First-principles data

crystal & symmetry & system & method & remark & segregation energy per Sc atom from the bulk to the relaxed fracture surface (negative for an embrittler) [eV] & relative change in relaxed W$_{sep}$ vs. the pure crystal [%] & relaxed W$_{sep}$ (total for the two surfaces) [J/m²] \\
\hline
MoSi$_2$ & I4/mmm & cleavage along a (001) plane doped with Sc at Mo sites, C11b structure, 2.44 Sc per nm² or 1 per 4 primitive cells of the plane, neutral cell, cut between atomic planes 1.33 Å apart, with Si outermost on both sides & r²SCAN+rVV10 on r²SCAN geometries & not checked against measurements & -2.14 & -15.3 & 4.64 \\